At the PET-OMAD-S (machine-learned potential) level, cubic KO₃Ta (under uniaxial strain of +2% in the [111] direction, other dimensions fixed) (remark: without LO-TO splitting) shows an ω_max(Γ) of 511 cm^-1. In the lab, unstrained KO3Ta (cubic perovskite, Pm-3m) shows a highest zone-centre phonon of 838 cm⁻¹ (295 K, infrared reflectance).
According to GGA-PBEsol, CaGaH5 in P21 (+1% biaxial strain in the (001) plane) (remark: without LO-TO splitting) has an ω_max(Γ) of 1901 cm^-1.
At the GGA-PBEsol level, AsTiZr in I4/mmm, no. 139 (at a pressure of 15 GPa) (remark: without LO-TO splitting) shows an ω_max(Γ) of 391 cm^-1.
At the Stillinger-Weber (force field) level, Hg4Se3S in Amm2 (-1.5% uniaxial strain along [010]) (remark: without LO-TO splitting) shows an ω_max(Γ) of 344 cm^-1.